First-principles data

We ran DFT-PBE on Li2LaIn [#225] (in the Li2MgIn lattice) and found that its density of states N(E) averaged over approximately EF ± 0.2 eV is 0.223 states/eV per atom and its average Fermi velocity is 3.809 10⁵ m/s.
We ran DFT-PBE on CoFe3 [#123] ((001)-plane biaxial strain: +0.75%) and found that its density of states N(E) averaged over approximately EF ± 0.2 eV is 0.628 states/eV per atom, its average Fermi velocity is 3.179 10⁵ m/s, its spin polarization ratio near the Fermi energy is 4.09 % and its maximum spin magnetic moment on a single atom is 2.596 μB.
When WNbS2Se2 [P3m1] (+1.5% biaxial strain in the (0001) plane) is calculated with PBE+D3(BJ), the density of states N(E) averaged over approximately EF ± 0.2 eV is 0.479 states/eV per atom, the strain energy Es is 5.834 meV atom⁻¹ and the mean biaxial stress (tension positive) is 3.381 GPa.
When Cs4Ge3S3 [#42] (at 1 GPa) is calculated with DFT-PBEsol, the density of states N(E) averaged over approximately EF ± 0.2 eV is 0.270 states/eV per atom.
When SnSi6C3 [#8] (at 6 GPa) is calculated with GFN1-xTB (tight binding), the density of states N(E) averaged over approximately EF ± 0.2 eV is 0.334 states/eV per atom.
We ran revTPSS on MgCdB2C2 [#25] and found that its density of states N(E) averaged over approximately EF ± 0.2 eV is 0.170 states/eV per atom.
We ran DFT (LDA) on ZrIr4Hg [#216] (in the ZrIr4In lattice) and found that its density of states N(E) averaged over approximately EF ± 0.2 eV is 0.889 states/eV per atom.
When V2W2CN3 [Pmm2] (-1% biaxial strain in the (001) plane) is calculated with optB88-vdW, the density of states N(E) averaged over approximately EF ± 0.2 eV is 0.305 states/eV per atom, the strain energy Es is 5.011 meV atom⁻¹ and the mean biaxial stress (tension positive) is -8.227 GPa.